Computed values

crystal  system  method  Seebeck coefficient at 300 K (doping 1e+18 per cm³) [μV/K]  Seebeck coefficient at 300 K (doping 1e+19 per cm³) [μV/K]  Seebeck coefficient at 300 K (doping 1e+20 per cm³) [μV/K]
shimazakiite-4O (calcium pyroborate)  n-type conduction  HSE06+SOC  -411  -220  -74